{"compound": "a-InGaZnO4 at a low density of 5.24 g/cm³", "system": "Ga atom (bonded to 4 O; 3.96 Å from the defect) at interstitial H (charge -1; as H on metal; nearest metals In at 1.9 Å, In at 2.1 Å, Ga at 3.1 Å, Zn at 3.3 Å and Zn at 3.5 Å)", "method": "HSE06 on r2SCAN geometries", "remark": "such values missed their lab check; a learned potential made the glass; usually not the lowest form at this charge", "C_Q(⁷¹Ga) [MHz]": -13.8}